According to PBEsol+DMFT at 600 K with a fixed double counting, LuScVFe<sub>3</sub> (space group P6<sub>3</sub>mc) (double counting: fixed, bands: pbesol, kelvin: 600) has a relative DMFT spectral weight of the magnetic ions at the poorer gap edge (taken as 0 for no gap or a gap set by a wide band) of 0.00 %.

According to r²SCAN+rVV10, CoGaTaS5 (space group C2/m) has a density of 5.39 g/cm³, an E<sub>hull</sub> (compound itself excluded from the hull) of 120 meV/atom, an atomization energy per atom of 4.73 eV atom⁻¹ and a density of states at the Fermi energy of 0.32 per eV per atom.

At the r2SCAN level, CrNiC (space group Pmc2<sub>1</sub>) shows a total magnetic moment per atom of 0.00 Bohr magnetons per atom.

According to r²SCAN+U+rVV10, Mg<sub>4</sub>Co<sub>8</sub>Si<sub>16</sub>O<sub>39</sub>ClF<sub>9</sub> (space group P1) (remark: the magnetic order is undecided) has a maximum local moment m<sub>max</sub> of 2.63 Bohr magnetons, a volume magnetization μ<sub>0M</sub> of 0.27 T and a FM stabilisation energy against the most favourable competing order of 0.0 meV per magnetic atom.